Simulation summary

The La(Hf)–H(i) pair in HfSiO4 (hafnium silicate) [I41/amd, tetragonal] (charge -1, spin 1/2, about C1 symmetry, nucleus: H with 2 Si at 1.87 to 2.05 Å, 4 O at 1.91 to 2.14 Å and 1 La at 2.62 Å, part of the defect and with the most spin) was studied in HSE (remark: this charge is never the stable one), where its ¹H principal hyperfine coupling constant (smallest in magnitude) equals 1222 MHz, its middle principal ¹H HFC value by magnitude equals 1224 MHz and its ¹H principal hyperfine coupling constant (largest in magnitude) equals 1236 MHz.
Within HSE, the Y(La)–H(i) pair in hexagonal lanthanum oxide (charge 0, spin 1/2, about Cs symmetry, nucleus: H with 6 O at 2.45 to 2.56 Å and 6 La at 2.72 to 2.77 Å, part of the defect and with the most spin) (remark: this charge is never the stable one) is found to have a ¹H principal hyperfine coupling constant (smallest in magnitude) of 1147 MHz, a middle principal ¹H HFC value by magnitude of 1149 MHz and a ¹H principal hyperfine coupling constant (largest in magnitude) of 1155 MHz.
A vacancy of O next to interstitial H in ZrSiO4 [I41/amd] (charge -2, spin 1/2, about C1 symmetry, nucleus: H with 2 Zr at 1.87 to 2.02 Å, 1 Si at 2.01 Å and 1 O at 2.12 Å, part of the defect, 1.87 Å from the atom with the most spin) was studied in HSE, where its ¹H principal hyperfine coupling constant (smallest in magnitude) equals -4.62 MHz, its middle principal ¹H HFC value by magnitude equals -9.11 MHz and its ¹H principal hyperfine coupling constant (largest in magnitude) equals -25.1 MHz.
The Y(Zr)–H(i) pair in HfZrO4 (HZO) [Pc, monoclinic] (polar orthorhombic phase, Hf and Zr in alternate (001) planes, charge -1, spin 1/2, about C1 symmetry, nucleus: H with 1 O at 1.01 Å, 2 Hf at 2.40 to 2.41 Å, 1 Zr at 2.50 Å and 1 Y at 2.69 Å, part of the defect, 2.5 Å from the atom with the most spin) was studied in HSE (remark: this charge is never the stable one), where its ¹H principal hyperfine coupling constant (smallest in magnitude) equals -2.28 MHz, its middle principal ¹H HFC value by magnitude equals -5.86 MHz and its ¹H principal hyperfine coupling constant (largest in magnitude) equals 53.5 MHz.
The Si(In)–H(i) pair in InP (indium phosphide) (charge +1, spin 1/2, about C3v symmetry, nucleus: H with 1 P at 1.58 Å and 1 Si at 1.75 Å, part of the defect, 1.58 Å from the atom with the most spin) was studied in HSE (remark: this charge is never the stable one), where its ¹H principal hyperfine coupling constant (smallest in magnitude) equals -31.4 MHz, its middle principal ¹H HFC value by magnitude equals -112 MHz and its ¹H principal hyperfine coupling constant (largest in magnitude) equals -112 MHz.
Within HSE, the V(Ge)–H(i) pair in Ge (germanium) (at the measured lattice, charge -2, spin 1/2, about Cs symmetry, nucleus: H with 1 Ge at 1.55 Å, part of the defect, 2.64 Å from the atom with the most spin) (remark: probably depends on the cell's size; sensitive to the k-mesh) is found to have a ¹H principal hyperfine coupling constant (smallest in magnitude) of 0.47 MHz, a middle principal ¹H HFC value by magnitude of 0.76 MHz and a ¹H principal hyperfine coupling constant (largest in magnitude) of -4.12 MHz.
As on Ge's site next to interstitial H in rutile GeO2 [P42/mnm] (charge +1, spin 1/2, about C1 symmetry, nucleus: H with 1 O at 0.99 Å, part of the defect, 2.52 Å from the atom with the most spin) was studied in HSE (remark: this charge is never the stable one), where its ¹H principal hyperfine coupling constant (smallest in magnitude) equals 3.11 MHz, its middle principal ¹H HFC value by magnitude equals -8.16 MHz and its ¹H principal hyperfine coupling constant (largest in magnitude) equals -16.7 MHz.
Within HSE, the Li(Ga)–H(i) pair in GaN (gallium nitride) (charge 0, spin 1/2, about Cs symmetry, nucleus: H with 1 N at 1.01 Å and 1 Li at 1.90 Å, part of the defect, 2.82 Å from the atom with the most spin) is found to have a ¹H principal hyperfine coupling constant (smallest in magnitude) of -2.22 MHz, a middle principal ¹H HFC value by magnitude of -3.40 MHz and a ¹H principal hyperfine coupling constant (largest in magnitude) of 7.03 MHz.